First-principles data

Crystal, System, Method, Remark, Passivation reaction energy (negative if exothermic) exchanging atoms with N2 molecules and H2 molecules (Fermi level at mid-gap of GaAs) [eV], "Passivation reaction energy (negative if exothermic) from NH3, releasing 1/2 H2 (Fermi level at mid-gap of GaAs) [eV]"
As dangling bond (backed by two Ga) with added NH2 near the interface of Al2O3 on As-terminated GaAs(001), "0.7 Å into the GaAs from its upper (001) interface with Al2O3, arsenic-terminated (interface 1)", HSE06, "one site in one model; the site was built around H, so may be tight; a lower structure may be missing; the passivant also bonds to other atoms; a nearby site is lower; a lower state of another sort isn't counted; not checked against measurements", -0.79, 0.32